When Sc2B2N in R-3m, rhombohedral is calculated with DFT-r2SCAN, the formation energy is -1.37 eV/atom.
When BaMg2Ga2N4 (barium magnesium gallium nitride) in C2/m, monoclinic (temperature: 300) is calculated with Boltzmann equation in PET-MAD, on a structure that the potential relaxed and DFT didn't, the mean lattice thermal conductivity at 300 K by the Boltzmann equation in a learned potential is 8.08 W/(m K), the lattice thermal conductivity in its best direction at 300 K by the Boltzmann equation in a learned potential is 11.36 W/(m K), the lattice thermal conductivity in its worst direction at 300 K by the Boltzmann equation in a learned potential is 5.67 W/(m K), the ratio of the best direction's lattice thermal conductivity to the worst's at 300 K by the Boltzmann equation in a learned potential is 2.00, the mean lattice thermal conductivity with one isotope of each element at 300 K by the Boltzmann equation in a learned potential is 8.22 W/(m K) and the mean width of the phonons, as a share of their frequency, at 300 K by the Boltzmann equation in a learned potential is 1.50 %.